Calculated properties

Compound & Symmetry & Case & Functional & Remark & Result \\
\hline
ZnGaSnSb3 & Imm2 & - & DFT (PBEsol) & - & average DOS within approximately ±0.2 eV of the Fermi level 0.052 states/eV per atom; VRH shear modulus G 24.27 GPa; VRH Young's modulus 62.34 GPa; Poisson's ratio from the Hill-averaged bulk and shear moduli 0.284; polycrystalline P-wave velocity 3.774 km s⁻¹; polycrystalline transverse sound velocity 2.071 km s⁻¹ \\
Mg4PdAu2 & R-3m & - & r²SCAN+SOC & - & average DOS within approximately ±0.2 eV of the Fermi level 0.312 states/eV per atom \\
ZrTiPd₂ & #123 & (001) biaxial strain, ε = -0.5% & r2SCAN meta-GGA & - & average DOS within approximately ±0.2 eV of the Fermi level 0.824 states/eV per atom; average vF 4.072 10⁵ m/s; strain energy 0.445 meV per atom; average of the two in-plane principal stresses (tension taken as positive) -0.967 GPa \\
NbFe₄Co & #216 & - & GAM & - & average DOS within approximately ±0.2 eV of the Fermi level 1.324 states/eV per atom; electron spin polarization in an energy window around EF -60.24 %; maximum local spin moment 2.542 Bohr magnetons \\
Hg₂Pt₂Ga & #15 & - & DFT (PBEsol) & - & average DOS within approximately ±0.2 eV of the Fermi level 0.298 states/eV per atom; total energy with respect to the Immm structure 12.67 meV per atom \\
In₂AsP & #123 & shear strain of +2.25% between the [001] and [110] directions & BEEF-vdW & - & average DOS within approximately ±0.2 eV of the Fermi level 0.626 states/eV per atom; average vF 6.083 10⁵ m/s \\
TiMn₄Al & #216 & (111) biaxial strain, ε = -1.5% & r2SCAN meta-GGA & - & average DOS within approximately ±0.2 eV of the Fermi level 1.171 states/eV per atom; strain energy 6.343 meV per atom; average of the two in-plane principal stresses (tension taken as positive) -5.674 GPa \\
Pd₈Te & #139 & under uniaxial strain of +1.5% in the [110] direction & DFT (PBEsol) & - & average DOS within approximately ±0.2 eV of the Fermi level 1.038 states/eV per atom; strain energy 0.433 meV per atom; longitudinal stress in uniaxial tension (+) or compression (−) 0.744 GPa \\
GeSnO₂Cl₂ & #99 & - & DFT-LDA & - & average DOS within approximately ±0.2 eV of the Fermi level 0.447 states/eV per atom \\
TiAg & #123 & - & r²SCAN-L & - & average DOS within approximately ±0.2 eV of the Fermi level 1.296 states/eV per atom; average vF 3.701 10⁵ m/s \\
YPd2Al & P63/mmc & +2% biaxial strain in the (0001) plane, other dimensions held & HSE06 hybrid DFT & - & average DOS within approximately ±0.2 eV of the Fermi level 0.483 states/eV per atom; strain energy 11.42 meV per atom; average of the two in-plane principal stresses (tension taken as positive) 4.671 GPa \\
WAl5 & R32 & -1% biaxial strain in the (10-10) plane & r2SCAN meta-GGA & - & average DOS within approximately ±0.2 eV of the Fermi level 0.245 states/eV per atom; strain energy 2.936 meV per atom; average of the two in-plane principal stresses (tension taken as positive) -3.144 GPa \\
CrMnF₆ & #148 & at the lattice parameters of CrNiF₆ & r²SCAN+rVV10 & - & average DOS within approximately ±0.2 eV of the Fermi level 0.527 states/eV per atom; electron spin polarization in an energy window around EF 100 %; maximum local spin moment 3.469 Bohr magnetons \\
Sr₅Ca & #123 & - & PBEsol+D3(BJ) & - & average DOS within approximately ±0.2 eV of the Fermi level 1.130 states/eV per atom \\
Cr₃Au₅ & #65 & (001) biaxial strain, ε = -1.5% & DFT (PBEsol) & not the ground state & average DOS within approximately ±0.2 eV of the Fermi level 0.779 states/eV per atom; electron spin polarization in an energy window around EF 41.66 %; maximum local spin moment 3.554 Bohr magnetons; strain energy 4.490 meV per atom; average of the two in-plane principal stresses (tension taken as positive) -2.973 GPa \\
Ti₃MoPb₂ & #65 & - & r2SCAN meta-GGA & - & average DOS within approximately ±0.2 eV of the Fermi level 0.803 states/eV per atom; VRH shear modulus G 49.64 GPa; VRH Young's modulus 131.5 GPa; Poisson's ratio from the Hill-averaged bulk and shear moduli 0.324; polycrystalline P-wave velocity 4.424 km s⁻¹; polycrystalline transverse sound velocity 2.256 km s⁻¹ \\